First-principles data

We ran DFT (PBE) on Al₆Ni₂Rh₂PtIr (space group I4mm, No. 107) (remark: doubtful: the average over energy may be far from the value at the Fermi level itself, and can even change the other way) and found that its near-Fermi-level density of states (DOS, window half-width ≈ 0.4 eV) is 0.380 states/eV per atom.